DFT results

Crystal, Symmetry, Method, E_f [eV per atom]
Nb3Sb, Pm-3n, r2SCAN meta-GGA, -0.36
trigonal Ga3Pt2, No. 164, r2SCAN meta-GGA, -0.64